| Formula | Symmetry | Case | Functional | E_form [eV per atom] |
|---|---|---|---|---|
| LiCaCl₃ | R3c | - | MACE-MPA-0 (machine-learned potential) | -2.3 |
| CsRbC₂N₂ | Pm | (1,1) superlattice | DFT-HSE06 | -0.3 |